Calculated properties

## YRhAgIn (F-43m)
r²SCAN results
reflectance at a wavelength of 450 nm: 45 %
reflectance at a wavelength of 550 nm: 46 %
reflectance at a wavelength of 633 nm: 53 %
reflectance at a wavelength of 650 nm: 53 %

## CsLiZrBr6 (P-31c)
r2SCAN+rVV10 results
m* of holes parallel to the (001) plane: 4.2 m_e